Simulation summary

r2SCAN+rVV10 predicts that a free-standing (101) slab of polar orthorhombic (Pca21) HfO₂ with 12 cation layers (c as polar axis, F⁻ bound to the positive polar surface and F on O sites of the negative one, areal density 1 per 36 Å² each) (remark: not checked against measurements) has a vertical distance from cation layer 1 to cation layer 2, counted from the surface with positive bound charge of 1.655 Å, a vertical distance from cation layer 2 to cation layer 3, counted from the surface with positive bound charge of 1.826 Å, a vertical distance from cation layer 3 to cation layer 4, counted from the surface with positive bound charge of 1.821 Å, a vertical distance from cation layer 4 to cation layer 5, counted from the surface with positive bound charge of 1.809 Å, a vertical distance from cation layer 5 to cation layer 6, counted from the surface with positive bound charge of 1.806 Å and a vertical distance from cation layer 6 to cation layer 7, counted from the surface with positive bound charge of 1.815 Å.

r2SCAN+rVV10 predicts that a vacuum-separated ZrO₂ (010) slab containing 8 cation layers and constructed from the monoclinic structure (space group P21/c) (clean surface) (remark: not checked against measurements) has a cation-plane spacing d(1–2), numbered from the outermost plane, mean of top and bottom of 2.411 Å, a cation-plane spacing d(2–3), numbered from the outermost plane, mean of top and bottom of 2.660 Å, a cation-plane spacing d(3–4), numbered from the outermost plane, mean of top and bottom of 2.605 Å and a cation-plane spacing d(4–5), numbered from the outermost plane, mean of top and bottom of 2.628 Å.

r2SCAN+rVV10 gives a free-standing (010) slab of polar orthorhombic (Pca21) Hf₀.₅Zr₀.₅O₂ with 6 cation layers (P_s along c, interleaved Hf and Zr atomic layers, double-sided HCl adsorption, 2 per side per 27 Å² cell) (remark: not checked against measurements) a cation-plane spacing d(1–2), numbered from the outermost plane, mean of top and bottom of 2.299 Å, a cation-plane spacing d(2–3), numbered from the outermost plane, mean of top and bottom of 2.695 Å and a cation-plane spacing d(3–4), numbered from the outermost plane, mean of top and bottom of 2.333 Å.